Simulation summary

[r²SCAN+rVV10//rev-vdW-DF2] *CH₃CHCH → *CH₃CCH + *H over Rh(100) (remark: the same calculation in rev-vdW-DF2 missed its lab check): activation barrier relative to the adsorbed reactant = 0.06 eV